Calculated properties

| crystal | space group | functional | result |
|---|---|---|---|
| Mg3 Pd2 Sn3 | Cmcm, orthorhombic | r2SCAN | states at Fermi level with spin-orbit coupling 0.43 per eV per atom |
| NbIrP | P-62m | r2SCAN | states at Fermi level with spin-orbit coupling 0.59 per eV per atom; cohesive energy with spin-orbit coupling 6.19 eV/atom |
| Au1 Ca1 Si2 Zn1 | I-4m2, tetragonal | r2SCAN | states at Fermi level with spin-orbit coupling 0.20 per eV per atom |
| Ta3Nb3Rh2 | R32 | r2SCAN | states at Fermi level with spin-orbit coupling 0.46 per eV per atom; cohesive energy with spin-orbit coupling 6.86 eV/atom |